CdCoAsCl in R3m, no. 160, under an applied pressure of 1 GPa
functional: PET-MAD-S 1.6 (machine-learned potential)
volume: 19.8 Å³ per atom